Calculated properties

At the DD-PBE0 on r2SCAN geometries level, an Mo atom inserted into amorphous TiO2 (εF = Eg/2, referenced to the VBM) (remark: not checked against measurements; a learned potential made the glass) shows an equilibrium charge state of 6 e.
At the HSE06 on r2SCAN geometries level, an extra Zn atom in organosilicate glass (SiCOH) whose bridges are one-quarter CH2 (εF = Eg/2, referenced to the VBM) (remark: not checked against measurements; the glass is a bond-switching model; no lower charge was tried) shows an equilibrium charge state of 0.00 e.
According to HSE06 on r2SCAN geometries, an extra La atom in amorphous Ta2O5 (Fermi level at mid-gap) (remark: not checked against measurements; a learned potential made the glass) has an equilibrium charge state of 3 e.
According to PBEsol on r2SCAN geometries, an Li atom inserted into amorphous Zr2Al2O7 (εF = Eg/2, referenced to the VBM) (remark: not checked against measurements; a learned potential made the glass) has an equilibrium charge state of 1 e.
According to DFT-r2SCAN, an Cu atom inserted into amorphous Sc2O3 (εF = Eg/2, referenced to the VBM) (remark: not checked against measurements; a learned potential made the glass) has an equilibrium charge state of 1 e.
According to HSE06 on r2SCAN geometries, an Cs atom inserted into amorphous Si3N4 (εF = Eg/2, referenced to the VBM) (remark: not checked against measurements; a learned potential made the glass; the guest binds to a flaw of the glass in some cells) has an equilibrium charge state of 1 e.
At the DFT-r2SCAN level, an K atom inserted into amorphous Na2Si2O5 (εF = Eg/2, referenced to the VBM) (remark: not checked against measurements; a learned potential made the glass) shows an equilibrium charge state of 1 e.
At the HSE06 on r2SCAN geometries level, an additional Ru atom in BPSG containing three B and two P atoms for every 14 Si atoms (εF = Eg/2, referenced to the VBM) (remark: not checked against measurements; the glass is a bond-switching model) shows an equilibrium charge state of 1 e.